Computed values

SiS2 (No. 154), under 4.5 GPa / r2SCAN+D3(BJ)-ATM / static dielectric constant: 8.7
InHgNaBr6 (No. 149) / r2SCAN / volume: 31.1 Å³ per atom